{"compound": "ordered MoS0.5Se1.5", "space_group": "P-3m1", "method": "DFT (PBE)", "remark": "doubtful: it includes the strain energy of another functional's geometry", "formation energy [eV/atom]": -0.71}
{"compound": "CsNaNb2O6", "space_group": "P4/mmm", "method": "DFT (PBEsol)", "formation energy [eV/atom]": -2.48}
{"compound": "Pb3ZrHf2O9", "space_group": "Amm2", "method": "SevenNet-l3i5 (machine-learned potential)", "formation energy [eV/atom]": -2.52}
{"compound": "Mg2CdPCl3", "space_group": "P4/mmm", "method": "DFT (PBE)", "formation energy [eV/atom]": -1.13}